Computed values

[GGA-PBEsol] AgCu₂LiO₄ [No. 25]: enthalpy of formation = -0.72 eV/atom
[MACE-MPA-0 (machine-learned potential)] Ni₁₂CoMn₂ [No. 12]: enthalpy of formation = 0.00 eV/atom
[LDA] SrCaMo2O8 [I-4]: enthalpy of formation = -2.95 eV/atom
[r2SCAN+D3(BJ)+SOC] VMo [P4/nmm] (remark: doubtful: it includes the strain energy of another functional's geometry): enthalpy of formation = -0.11 eV/atom
[GAM] In₂YBa [No. 123] (remark: doubtful: it includes the strain energy of another functional's geometry): enthalpy of formation = -0.28 eV/atom
[r²SCAN] NiWP [No. 189]: enthalpy of formation = -0.35 eV/atom
[TM] BaMgAg [Pnma] (remark: doubtful: it includes the strain energy of another functional's geometry): enthalpy of formation = -0.12 eV/atom
[r2SCAN+SOC] Rh₂Ca₂Sb [No. 15] (remark: doubtful: it includes the strain energy of another functional's geometry): enthalpy of formation = -0.76 eV/atom
[GGA-PBEsol] Mg₄SiGeSe₈ [No. 216]: enthalpy of formation = -0.75 eV/atom
[GAM] Ag3Cu7 [R-3m] (remark: doubtful: it includes the strain energy of another functional's geometry): enthalpy of formation = 0.15 eV/atom
[OFR2] MoTi₃N₂ [No. 12] (remark: doubtful: it includes the strain energy of another functional's geometry): enthalpy of formation = -1.20 eV/atom
[PBEsol+D3] B₈As₃P₅ [No. 8] (remark: doubtful: it includes the strain energy of another functional's geometry): enthalpy of formation = -0.29 eV/atom
[r²SCAN] RuCo3Cu [R3m] (remark: doubtful: it includes the strain energy of another functional's geometry): enthalpy of formation = 0.16 eV/atom
[GGA-PBEsol] Pt₂Pd₂SiGe [No. 74]: enthalpy of formation = -0.58 eV/atom
[r2SCAN+D3(BJ)] Ga₃In₃S₂Te₄ [No. 8]: enthalpy of formation = -0.48 eV/atom
[mBEEF] Ti₂CF₂ MXene, ultrathin sheet, layer number N = 1 (remark: doubtful: it includes the strain energy of another functional's geometry): enthalpy of formation = -2.33 eV/atom
[GGA-PBEsol] SnRu₆Hf₅ [No. 71]: enthalpy of formation = -0.71 eV/atom
[PET-MAD-S 1.6 (machine-learned potential)] Al₃Y₂ [No. 63]: enthalpy of formation = -0.50 eV/atom
[GGA-PBEsol] W₂Nb₂CN₃ [No. 156]: enthalpy of formation = -0.79 eV/atom
[HSE] In₅TaTi₆ [No. 65] (remark: doubtful: it includes the strain energy of another functional's geometry): enthalpy of formation = -0.15 eV/atom
[vdW-DF-cx] Ir₃Ca₅S₉O₃ [No. 189] (remark: doubtful: it includes the strain energy of another functional's geometry): enthalpy of formation = -1.34 eV/atom
[GGA-PBEsol] TiMnRhCo [F-43m]: enthalpy of formation = -0.36 eV/atom
[r2SCAN+rVV10] TaSiTe [P4/nmm], sheet, 1 layer (remark: doubtful: it includes the strain energy of another functional's geometry): enthalpy of formation = -0.37 eV/atom
[HSE] Pb₂NaLiCl₆ [No. 146]: enthalpy of formation = -1.49 eV/atom